Computed values

Within r2SCAN+rVV10, C15H9BrCrO3 in P-1, No. 2 is found to have a cell volume per atom of 11 Å3/atom. NiHf2Si2 in C2/m, No. 12 was studied in DFT (r2SCAN), where its C_abs/V of a small sphere in water (400–700 nm) equals 13 μm²/μm³ and its C_abs/V of a small sphere in water (700–1350 nm) equals 5.3 μm²/μm³.